With PET-MAD-S 1.6 (machine-learned potential), we obtain for Al₂As₂Ga₂NP in #6 an energy of mixing from Ga2Al2NP3 and Ga2Al2NAs3 in the Pm structure of -1.958 meV/atom.